First-principles data

formula	space group	theory	remark	result
Mg3Ga4Al2	C2/m	DFT-r2SCAN	-	elastic constant C11 86.1 GPa; elastic constant C12 32.4 GPa; elastic constant C13 46.8 GPa; elastic constant C22 107 GPa; elastic constant C23 41.0 GPa; elastic constant C33 111 GPa
Mn₂NpO₈U	Cmmm	r2SCAN+U	-	magnetic moment 0.92 μB/atom
F₆KPbRb	P3̄1c	r2SCAN shifted to the HSE06 gap	-	long-wavelength refractive index 1.42; ε_∞ 2.02; real part of the complex refractive index at 589 nm 1.43; birefringence in the long-wavelength limit 0.017; optical anisotropy Δn (589 nm) 0.018; Abbe value 52
CrPd₆Pt	P4/mmm	DFT-r2SCAN	-	computed E_gap 0.00 eV
BNbRu	P6̄2m	DFT-r2SCAN	-	plasma frequency ω_p 3.95 eV; square root of the mean-square Fermi velocity 3.65 ×10⁵ m/s; product of electrical resistivity ρ and carrier mean free path λ 12.1 ×10⁻¹⁶ Ω m²; minimum plasma frequency 2.26 eV; ω_p,max 6.05 eV; ρ × λ (best axis) 5.35 ×10⁻¹⁶ Ω m²
MoNa₂O₆Sc₂	C2/m	r2SCAN+U	-	electron effective mass 3.60 m_e
SrV2SbO8	C2/m	r2SCAN+U	-	elastic constant C46 -9.6 GPa
BaCu₄F₁₂	Im3̄m	DFT-r2SCAN	-	Cu quadrupolar coupling constant C_Q (absolute value) 75.4 MHz; highest pure quadrupole resonance frequency of copper 37.7 MHz; electric field gradient V_zz at F 19.8 ×10²¹ V/m²; asymmetry parameter η of the F EFG tensor 0.12
FLaMo₂O₇	P2/c	DFT-r2SCAN	-	La 5d electron count per atom (filled states) 0.9; occupied La 5d band center relative to the valence band maximum -2.81 eV; La 4f electron count per atom (filled states) 0.2; occupied La 4f band center relative to the valence band maximum -1.97 eV; Mo 4d electron count per atom (filled states) 3.4; occupied Mo 4d band center relative to the valence band maximum -3.55 eV
MnRh3In2	P-3m1	DFT-r2SCAN	-	unscreened Drude plasma frequency ħω_p 4.35 eV; lowest bare plasma energy over all polarisations 3.87 eV; ħω of the lowest plasmon 12.86 eV; opaque-surface solar absorptance α_sol 46 %; daylight transmission at 10 nm thickness 27 %; hyperbolic bandwidth 0.00 eV
FMo₂O₇Tm	P2/c	DFT-r2SCAN	-	electric field gradient V_zz at Mo 11.2 ×10²¹ V/m²; asymmetry parameter η of the Mo EFG tensor 0.86; Mo quadrupolar coupling constant C_Q (absolute value) 5.96 MHz; highest pure quadrupole resonance frequency of molybdenum 1.61 MHz; electric field gradient V_zz at F 2.95 ×10²¹ V/m²; asymmetry parameter η of the F EFG tensor 0.05
Fe₅PtRh₂	I4/mmm	DFT-r2SCAN	-	L* value 79; CIE 1976 a* coordinate 0.00; CIE 1976 b* coordinate -2; CIELAB chroma C* 2
C₂₂H₃₄Al₂N₂	P1̄	r2SCAN+rVV10 shifted to the HSE06 gap	-	direct optical absorption onset E_onset at 1 μm⁻¹ 3.64 eV; computed onset–gap separation (E_onset − E_gap) 0.03 eV; direct optical absorption onset E_onset at 10 μm⁻¹ 4.41 eV; optical absorption coefficient for vertical transitions at a wavelength of 589 nm 0.00 per μm; theoretical maximum power conversion efficiency of a 0.5 μm thick solar cell from direct absorption 0.7 %
Br₂ClU	Cmcm	r2SCAN+rVV10	-	in-plane electron mass 0.50 m_e; electron effective mass m_n* (density of states) 0.52 m_e; effective density of states in the conduction band at 300 K 9.5e+18 cm⁻³; gap to the next-higher conduction band in the same spin channel 0.17 eV; separation between the spin-up and spin-down conduction band minima 0.72 eV; hole effective mass 2.1 m_e
C₇H₁₀N₂O₂	P1̄	r2SCAN+rVV10	-	E_form -0.22 eV per atom
Al₂As₃K₃	P2₁/m	DFT-HSE06	-	computed smallest direct band-gap energy E_g,dir 2.09 eV; computed band gap with SOC 2.09 eV
CuPd₆Sb	C2/m	DFT-r2SCAN	-	electric field gradient V_zz at Cu 0.84 ×10²¹ V/m²; asymmetry parameter η of the Cu EFG tensor 0.54; Cu quadrupolar coupling constant C_Q (absolute value) 4.48 MHz; highest pure quadrupole resonance frequency of copper 2.34 MHz; electric field gradient V_zz at Sb -5.88 ×10²¹ V/m²; asymmetry parameter η of the Sb EFG tensor 0.40
Ca2PtIrN2	Pmmm	DFT-r2SCAN	-	elastic constant C11 460 GPa; elastic constant C12 73.7 GPa; elastic constant C13 40.7 GPa; elastic constant C22 370 GPa; elastic constant C23 53.5 GPa; elastic constant C33 123 GPa
Al₇Ba₂Cu	P4̄m2	DFT-r2SCAN	-	interband part of Im ε(ω) at a photon energy of 3 eV 17; interband part of Im ε(ω) at a photon energy of 5 eV 4.6
CuGa₃La₂Rh₄	P4̄m2	DFT-r2SCAN	-	La 5d electron count per atom (filled states) 1.9; normalized first moment of the occupied La 5d projected density of states about E_F -2.66 eV; La 4f electron count per atom (filled states) 0.2; normalized first moment of the occupied La 4f projected density of states about E_F -1.78 eV; Rh 4d electron count per atom (filled states) 8.4; normalized first moment of the occupied Rh 4d projected density of states about E_F -2.32 eV
Cu2MgCr4S8	R-3m	DFT-r2SCAN	-	effective mass of electrons in the (001) plane 0.90 m_e; electron effective mass along the c axis 0.61 m_e
SrPdSbO6	P312	DFT-r2SCAN	-	O 2p electron count per atom (filled states) 4.9; normalized first moment of the occupied O 2p projected density of states about E_F -2.40 eV
IrMg₅Y	Cmcm	DFT-r2SCAN	metallic, and in good metals electrons carry most of the heat	B/G ratio 1.88; v_l 4.71 km/s; S-wave velocity V_S 2.63 km/s; v_m 2.92 km/s; Θ_D 312 K; amorphous limit of the lattice thermal conductivity 0.71 W/mK
Ba3Fe2IrO9	P-3m1	r2SCAN+U	-	O 2p electron count per atom (filled states) 5.1; occupied O 2p band center relative to the valence band maximum -2.48 eV